Simulation summary

Calculations on SnGeO4 (C2/m) with DFT-PBEsol yield a conduction-band effective mass of 0.42 m_e.

With PBE+D3(BJ), we obtain for the silver copper oxide AgCuO (Cmcm, no. 63) (biaxially strained by -1.5% in the (100) plane) a conduction-band effective mass of 3.26 m_e.

With r²SCAN+rVV10, we obtain for CdHgPCl (Pmm2) a conduction-band effective mass of 0.20 m_e.

With DFT-PBE, we obtain for the indium gallium aluminum oxide In2GaAlO6 (Cm, no. 8) (biaxially strained by -0.5% in the (100) plane) a conduction-band effective mass of 0.23 m_e.

Calculations on α-Si3N4 (biaxially strained by -0.75% in the (0001) plane) with GFN1-xTB (tight binding) yield a conduction-band effective mass of 0.92 m_e. Measurements on Si3N4 (amorphous) find an electron mass of 0.5 m_e (film, approximate value).

With DFT-PBE, we obtain for BiNO4 (I4_1/amd, no. 141) a conduction-band effective mass of 0.79 m_e.

With GLLB-SC, we obtain for the magnesium lead sulfide MgPbS2 (Pmmn, no. 59) a conduction-band effective mass of 0.32 m_e.

With DFT (LDA), we obtain for Mg3Cd5Se2Te6 (R3m, no. 160) a conduction-band effective mass of 0.12 m_e.